DFT results

Ta₂WMn(110) slab (P4/mmm), t_film = 11.0 Å / DFT-r2SCAN (remark: doubtful: a missing or small moment may come from starting with too little spin, or none) / specific surface energy 3.12 J/m^2
CsClF6 (R-3) / DFT (LDA) / formation energy from the elements -1.58 eV per atom
Ta₂C (ditantalum carbide) (P-31m), (11-20) surface plane, t_film = 10.7 Å / DFT-r2SCAN / work function 3.66 eV
Mg₂Cd₅ZnS₈ (Cm), neutral H interstitial, relative to the pure elements, supercell of 32 atoms / PET-MAD-S 1.6 (machine-learned potential) / formation energy 1.39 eV
YZn₂Ge₂ (Cmcm) / r2SCAN+SOC / average volume per atom 18.4 A^3/atom
Mg2V3O8 (C2/m), (100) surface, 4.9 Å film / DFT-r2SCAN / ionization potential (IP) 2.89 eV
NbVP (P31m), Mn dopant on a vanadium site, site fraction 1/9 / DFT-r2SCAN / ΔE_sub 0.72 eV
half-Heusler HfRhAs (F-43m), (110) surface, 10.6 Å film / DFT-HSE06 / ionization potential (IP) 3.89 eV